{"formula": "amorphous indium gallium oxide with an atomic In:Ga ratio of 1:1", "case": "O atom (bonded to 1 In and 2 Ga; 3.28 Å from the defect) at interstitial H (charge -1; as a hydroxyl; nearest metals Ga at 2.3 Å, Ga at 2.6 Å, In at 2.6 Å, In at 2.9 Å and Ga at 3.1 Å)", "xc": "r2SCAN meta-GGA", "remark": "such values missed their lab check; a learned potential made the glass; metals trap two of the electrons, and in HSE06 such forms are almost never as stable as charge +1; includes a lasting rearrangement of the glass", "C_Q(¹⁷O) [MHz]": 6.51, "ηQ": 0.43}
{"formula": "amorphous In-Zn oxide (In:Zn = 1:1)", "case": "O atom (bonded to 2 In and 2 Zn; 3.21 Å from the defect) at an O vacancy (charge +2; the missing O was bonded to 4 In; nearest metals In at 2.6 Å, In at 2.7 Å, In at 2.7 Å, In at 2.8 Å and Zn at 3.4 Å)", "xc": "HSE06 on r²SCAN geometries", "remark": "such values missed their lab check; a learned potential made the glass; includes a lasting rearrangement of the glass", "C_Q(¹⁷O) [MHz]": -2.64}
{"formula": "amorphous In-Ga oxide (In:Ga = 1:2)", "case": "O atom (bonded to 2 In and 1 Ga; 3.63 Å from the defect) at interstitial H (charge -1; as H on metal; nearest metals Ga at 1.6 Å, In at 1.9 Å, Ga at 2.9 Å, Ga at 3.3 Å and In at 3.6 Å)", "xc": "LAK on r²SCAN geometries", "remark": "such values missed their lab check; a learned potential made the glass; usually not the lowest form at this charge", "C_Q(¹⁷O) [MHz]": 4.87}
{"formula": "amorphous Ga-Zn oxide (Ga:Zn = 2:1)", "case": "O atom (bonded to 3 Ga; 3.22 Å from the defect) at an O vacancy with one H 3.5 Å away (charge -1; as H on metal; the missing O was bonded to 2 Ga and 1 Zn; the metals nearest to the vacant site are Ga at 1.3 Å, Ga at 1.8 Å, Zn at 2.1 Å, Ga at 3.2 Å and Ga at 3.5 Å)", "xc": "HSE06 on r²SCAN geometries", "remark": "such values missed their lab check; a learned potential made the glass; metals trap two of the electrons", "C_Q(¹⁷O) [MHz]": 5.42}
{"formula": "amorphous In-Ga-Zn oxide (In:Ga:Zn = 3:2:1)", "case": "O atom (bonded to 2 In and 1 Ga at 1.84 to 2.20 Å), defect-free, quenched sample 3", "xc": "r²SCAN with semicore states", "remark": "such values missed their lab check; a learned potential made the glass", "C_Q(¹⁷O) [MHz]": 5.76}
{"formula": "amorphous In-Ga-Zn oxide (In:Ga:Zn = 4:1:1)", "case": "O atom (neighbours Ga at 1.86 Å (which has 3 O), In at 2.01 Å (4 O), In at 2.15 Å (5 O); 2.48 Å from the defect) at an O vacancy holding one H (charge +1; as H on metal; the missing O was bonded to 2 In, 1 Ga and 1 Zn; nearest metals Ga at 1.9 Å, In at 2.3 Å, Zn at 2.5 Å, In at 2.7 Å and In at 3.9 Å)", "xc": "r2SCAN meta-GGA", "remark": "such values missed their lab check; a learned potential made the glass", "C_Q(¹⁷O) [MHz]": 5.60, "ηQ": 0.45}
{"formula": "amorphous In-Ga-Zn-O (In:Ga:Zn = 1:1:2)", "case": "O atom (neighbours Zn at 1.96 Å (which has 4 O), Zn at 1.99 Å (3 O), Zn at 2.05 Å (4 O), In at 2.08 Å (6 O); 2.52 Å from the defect) at an O vacancy with one H 2.1 Å away (charge -1; as H on metal; the missing O was bonded to 2 Ga and 1 Zn; the metals nearest to the vacant site are Ga at 1.4 Å, Ga at 1.4 Å, Zn at 2.1 Å, In at 3.1 Å and Zn at 3.1 Å)", "xc": "r2SCAN meta-GGA", "remark": "such values missed their lab check; a learned potential made the glass; metals trap two of the electrons, and in HSE06 such forms are almost never as stable as charge +1", "C_Q(¹⁷O) [MHz]": -3.39, "ηQ": 0.21}
{"formula": "InGaZnO4 quenched into the amorphous state at 3 K ps⁻¹", "case": "O atom (bonded to 3 In and 1 Zn at 2.06 to 2.55 Å), defect-free, quenched sample 6", "xc": "LAK on r²SCAN geometries", "remark": "such values missed their lab check; a learned potential made the glass", "C_Q(¹⁷O) [MHz]": 1.61}
{"formula": "amorphous In-Ga-Zn-O (In:Ga:Zn = 1:3:2)", "case": "O atom (bonded to 1 In, 1 Ga and 1 Zn; 3.33 Å from the defect) at an O vacancy (charge 0; the missing O was bonded to 1 In and 2 Ga; nearest metals Ga at 1.8 Å, In at 1.8 Å, Ga at 2.8 Å, Ga at 3.3 Å and Zn at 3.3 Å)", "xc": "LAK on r²SCAN geometries", "remark": "such values missed their lab check; a learned potential made the glass", "C_Q(¹⁷O) [MHz]": 4.80}
{"formula": "amorphous In-Ga-Zn-O (In:Ga:Zn = 2:3:1)", "case": "O atom (bonded to 1 In, 1 Ga and 1 Zn; 2.73 Å from the defect) at an O vacancy (charge 0; the missing O was bonded to 3 In; nearest metals In at 1.4 Å, In at 2.1 Å, In at 2.2 Å, Ga at 3.1 Å and Zn at 3.3 Å)", "xc": "HSE06 on r²SCAN geometries", "remark": "such values missed their lab check; a learned potential made the glass", "C_Q(¹⁷O) [MHz]": 5.62}
{"formula": "amorphous In-Ga-Zn-O (In:Ga:Zn = 1:4:1)", "case": "O atom (bonded to 1 In, 2 Ga and 1 Zn; 2.96 Å from the defect) at an O vacancy holding one H (charge +1; as H on metal; the missing O was bonded to 1 In and 2 Ga; nearest metals Ga at 1.8 Å, Ga at 1.9 Å, In at 2.4 Å, Ga at 3.2 Å and Ga at 3.5 Å)", "xc": "r2SCAN meta-GGA", "remark": "such values missed their lab check; a learned potential made the glass", "C_Q(¹⁷O) [MHz]": -4.35, "ηQ": 0.51}
{"formula": "amorphous indium gallium oxide with an atomic In:Ga ratio of 1:5", "case": "O atom (bonded to 1 In and 2 Ga; 3.65 Å from the defect) at an O vacancy holding one H (charge -1; as H on metal; the missing O was bonded to 3 Ga; nearest metals Ga at 2.0 Å, Ga at 2.2 Å, Ga at 2.2 Å, Ga at 3.4 Å and In at 3.5 Å)", "xc": "r2SCAN meta-GGA", "remark": "such values missed their lab check; a learned potential made the glass; it may ionize in a larger cell; metals trap two of the electrons, and in HSE06 such forms are almost never as stable as charge +1", "C_Q(¹⁷O) [MHz]": 5.58, "ηQ": 0.13}